Simulation summary

At the HSE06-D3(BJ)//r²SCAN+rVV10 with a CCSD(T) cluster correction level, the etch step (*O)GeF3 + H2O(g) → *OH + GeF3(OH)(g) (H2O breaking the last Ge-O back bond; once the site has reacted with 2 HF; Ge in place of the reacting Si atom; the site also has a dative bond to *OH) on α-cristobalite SiO2(101) surface with 4.9 single silanols/nm² (cell area 1.63 nm²) (remark: not checked against measurements) shows a reactant adsorption energy (negative if bound) of -0.71 eV, an energy of reaction for infinitely separated reactants and products of 0.23 eV, an energy change on forming the adsorbed products from the separated reactants of -0.62 eV and an E_des of the gaseous product of 0.85 eV.
At the scalar-relativistic r²SCAN level, an isolated pair of neutral F and Ti atoms (lowest electronic state found, relative to the separate atoms) (remark: not checked against measurements; r2SCAN's free Ti atom has a configuration that isn't the lowest in CCSD(T)) shows an interaction potential at an internuclear distance of 0.7 Å of 136.2 eV, an interaction potential at an internuclear distance of 0.8 Å of 78.05 eV, an interaction potential at an internuclear distance of 0.9 Å of 46.20 eV, an interaction potential at an internuclear distance of 1 Å of 27.17 eV, an interaction potential at an internuclear distance of 1.1 Å of 14.72 eV and an interaction potential at an internuclear distance of 1.2 Å of 6.319 eV.
At the r²SCAN-D4//PBE0-D3(BJ) level, the gas-phase reaction GeCl2 → GeCl + Cl shows a bond-breaking enthalpy at 298 K of 401.0 kJ mol⁻¹.
According to r²SCAN+rVV10//rev-vdW-DF2, adsorbed CH2C(C)CH on Ru(0001) with preadsorbed CN at 3.9 per nm² (supercell area of 1.02 nm²) (remark: the same calculation in rev-vdW-DF2 missed its lab check on clean surfaces) has a ΔEf [CH4(g)/H2(g) reference] of 4.98 eV and a change in adsorption energy relative to the clean surface (positive = weaker binding) of 0.68 eV.
According to ωB97M(2)//PBE0-D3(BJ), the gas-phase reaction SiBr2Cl2 → SiBrCl2 + Br has a ΔH_rxn at 298 K of 380.4 kJ mol⁻¹.
At the ωB97M-V//ωB97X-D3(BJ) level, the gas-phase DEA reaction e⁻ + TaH → Ta⁻ + H (remark: not checked against measurements; includes a large, rough spin-orbit shift; a ground state's spin is unsure; an atom's spin-orbit lowering may be too small) shows a minimum energy thermochemically required for the reaction at 0 K of 2.55 eV.
At the LDA on r²SCAN geometries level, slip by 1/2[1-11] on (110) in rhodium aluminide (RhAl) (Pm-3m) (ε⊥ = −3% (tension positive), energies as enthalpies at the resulting constant normal stress) (remark: not checked against measurements; the energy rises all the way to the end) shows an unstable stacking energy, atoms relaxed only perpendicular to the fault plane of 1686 mJ/m².
According to rev-vdW-DF2, Al/Ni-terminated NiAl(110) with one Al atom 4.2 Å below the surface replaced by Ag (remark: this method missed its lab check on pure metals) has a substitution energy E_sub (Ag on the Al site, elemental solid reference states) of 1.64 eV.